Simulation summary

Within HSE06, TiZrHfSiO8 (space group Imm2, orthorhombic) (remark: doubtful: it includes the strain energy of another functional's geometry) is found to have an energy of mixing from HfZrTi2O8 and HfZrSi2O8 in the Imm2 structure of 2.479 meV/atom.